| Formula | System | Theory | Remark | Result |
|---|---|---|---|---|
| bimolecular gas-phase abstraction step CH3 + In(CH3)3 → CH4 + In(CH2)(CH3)2 | - | CCSD(T)//ωB97X-D3(BJ) | - | 298 K reaction enthalpy -18.9 kJ/mol |
| gas-phase protolysis Mo(N(CH3)2)4 + HCl → Mo(N(CH3)2)3Cl + HN(CH3)2 | - | PW6B95-D3(BJ)//ωB97X-D3(BJ) | the same calculation in ωB97M-V missed its lab check on transition metals' reaction enthalpies | 298 K reaction enthalpy -69.3 kJ/mol |
| gas-phase reaction Sc(MeCp)3 → Sc(cyclo[C(CH2)CHCHCHCH])(MeCp) + MeCpH | MeCpH: 1-methylcyclopentadiene | r2SCAN+rVV10//PBE0-D3(BJ) | not checked against measurements | ΔH_298K of reaction 198.3 kJ/mol |
| gas-phase reaction Si(CH3)3(N(C(CH3)(NCH3))(CH3)) → Si(CH3)3(N(C(CH3)(N))(CH3)) + CH3 | - | rev-vdW-DF2//PBE0-D3(BJ) | - | ΔH_298K of reaction 322.0 kJ/mol |
| gas-phase insertion Si(CH3)3(N(CH3)2) + SiCl2 → CH3N(CH3)Si(CH3)2SiCl2CH3 | - | ωB97M-V//ωB97X-D3(BJ) | - | 298 K reaction enthalpy -143.5 kJ/mol; Gibbs free energy of reaction at 100 °C and 1 bar -79.8 kJ/mol; Gibbs free energy of reaction at 200 °C and 1 bar -61.8 kJ/mol; Gibbs free energy of reaction at 300 °C and 1 bar -43.9 kJ/mol; Gibbs free energy of reaction at 400 °C and 1 bar -26.1 kJ/mol |
| gas-phase reaction WMe6 + H2O → WMe5(OH) + CH4 | - | ωB97M(2)//PBE0-D3(BJ) | not checked against measurements | ΔH_298K for the reaction -138.5 kJ/mol |
| gas-phase ligand substitution of Al(CH3)2Cl with SiH3N(CH3)2, giving Al(N(CH3)2)(CH3)2 and releasing SiH3Cl | - | PW6B95-D3(BJ)//ωB97X-D3(BJ) | not checked against measurements | 298 K reaction enthalpy 33.2 kJ/mol |
| gas-phase reaction SnCl3(NMe2) → SnHCl3 + MeN=CH2 | - | ωB97M(2)//PBE0-D3(BJ) | not checked against measurements | ΔH_298K for the reaction 101.8 kJ/mol |
| gas-phase reaction cyclo[CH(SiCl3)CHCHCHCH] → cyclo[C(SiCl3)CHCHCHCH] + H | - | ωB97M(2)//PBE0-D3(BJ) | not checked against measurements | ΔH_298K of reaction 350.0 kJ/mol |
| gas-phase reaction In(NEtMe) → In(NHMe) + C2H4 | - | CCSD(T)//PBE0-D3(BJ) | not checked against measurements | ΔH_298K for the reaction 81.1 kJ/mol |
| the gas-phase protolysis Ru(dmpd)2 + HCOOH → Ru(HCOO)(dmpd) + Hdmpd | Hdmpd: 2,4-dimethyl-1,3-pentadiene, dmpd: 2,4-dimethylpentadienyl | PW6B95-D3(BJ)//ωB97X-D3(BJ) | the same calculation in ωB97M-V missed its lab check on transition metals' reaction enthalpies | 298 K reaction enthalpy 74.4 kJ/mol |
| gas-phase reaction Al(CH3)3 + B(OH)(OSiH3)2 → Al(OB(OSiH3)2)(CH3)2 + CH4 | second reactant: a molecular model of boron's hydroxyl; surface modeled: silica | CCSD(T)//ωB97X-D3(BJ) | not checked against measurements; the new group bends back onto the metal, which a surface may not allow | 298 K reaction enthalpy -160.4 kJ/mol |